Simulation summary

InGaSTe, freestanding sheet, bilayer, one layer rotated by 180°, S directly above Ga by DFT (LDA) (remark: doubtful) -> electron affinity 4.14 eV
BiSbSTe$_{2}$, freestanding sheet, bilayer, 180° twist, Te on top of Te by RPBE+D3 (remark: doubtful) -> electron affinity 4.27 eV
GST-124, freestanding sheet by DFT (LDA) (remark: doubtful) -> electron affinity 4.49 eV
tungsten(IV) telluride, freestanding sheet by r²SCAN+rVV10 -> electron affinity 3.72 eV
HfSSe, sheet, two layers, turned 180°, S over S by DFT (LDA) -> electron affinity 5.34 eV
PtSSe, freestanding sheet, bilayer, 180° twist, Se on top of Se by rSCAN (remark: doubtful) -> electron affinity 5.38 eV
cobaltous chloride, freestanding sheet, parallel-stacked bilayer, Cl on top of Co by rev-vdW-DF2 -> electron affinity 6.27 eV
Bi$_{2}$SeTe$_{2}$, freestanding sheet, parallel-stacked bilayer, Te on top of Se by DFT (LDA) -> electron affinity 4.88 eV
BiSbTe$_{3}$, freestanding sheet, two monolayers in the same orientation, tellurium above tellurium by PBE+D3 (remark: doubtful) -> electron affinity 4.32 eV
ZrSSe, freestanding sheet, bilayer, one layer rotated by 180°, S directly above Zr by optB88-vdW (remark: doubtful) -> electron affinity 5.62 eV
WSeTe, freestanding sheet, 2L, θ = 180°, Te-over-hollow registry by rSCAN (remark: doubtful) -> electron affinity 4.56 eV
diindium trisulfide, freestanding sheet by HSEsol -> electron affinity 5.74 eV
InGaS$_{2}$, freestanding sheet, bilayer, 180° twist, S on top of S by PBE+D3(BJ) (remark: doubtful) -> electron affinity 4.29 eV
InGaSSe, sheet, two layers, parallel, S over a hollow by vdW-DF2 (remark: doubtful) -> electron affinity 4.38 eV
In2SeS, sheet, two layers, turned 180°, Se over In by r²SCAN+D4 (remark: doubtful) -> electron affinity 4.63 eV
bismuth sulphide, freestanding sheet, parallel-stacked bilayer, S on top of Bi by PBE+D3 -> electron affinity 5.45 eV
WO2, sheet, two layers, turned 180°, O over W by rev-vdW-DF2 -> electron affinity 5.27 eV
tungsten(IV) sulfide, freestanding sheet, bilayer, 180° twist, S on top of S by DFT-PBE -> electron affinity 3.64 eV
MnBi$_{2}$Te$_{4}$, freestanding sheet by DFT (LDA) -> electron affinity 4.49 eV
Bi2Se2Te, sheet, two layers, parallel, Se over Te by PBE+rVV10L -> electron affinity 4.83 eV
BiSbSeTe$_{2}$, freestanding sheet, bilayer, one layer rotated by 180°, Te directly above Se by r²SCAN+D3(BJ) (remark: doubtful) -> electron affinity 4.34 eV
molybdenum(IV) telluride, freestanding sheet, bilayer, 180° twist, Te on top of Te by DFT-HSE06 -> electron affinity 3.60 eV
indium(II) sulfide, freestanding sheet, two monolayers in the same orientation, sulfur above sulfur by PBE+D3(BJ) -> electron affinity 4.64 eV
Ga$_{2}$SeS, freestanding sheet, parallel-stacked bilayer, S on top of Se by r²SCAN+D3(BJ) (remark: doubtful) -> electron affinity 3.57 eV
MoS2, sheet, two layers, parallel, S over a hollow by DFT-PBE (remark: doubtful) -> electron affinity 4.14 eV
stannic sulfide, freestanding sheet by DFT (LDA) -> electron affinity 5.40 eV
BiSbS$_{3}$, freestanding sheet, bilayer, 180° twist, S on top of S by PBE+D3(BJ) (remark: doubtful) -> electron affinity 5.27 eV
PbHgTe$_{2}$, freestanding sheet, parallel-stacked bilayer, Te on top of Hg by DFT (LDA) -> electron affinity 5.03 eV
calcium dichloride, freestanding sheet, bilayer, 180° twist, Cl on top of Cl by PBEsol+D3(BJ) -> electron affinity 2.58 eV
Sc$_{2}$SeTe$_{2}$, freestanding sheet, parallel-stacked bilayer, Te on top of Se by DFT (LDA) (remark: doubtful) -> electron affinity 5.25 eV
ScSbSeTe2, sheet, two layers, turned 180°, Se over a deeper Te by PBE+D3(BJ) (remark: doubtful) -> electron affinity 5.27 eV
Sb$_{2}$Se$_{2}$Te, freestanding sheet by PBE+D3 (remark: doubtful) -> electron affinity 3.93 eV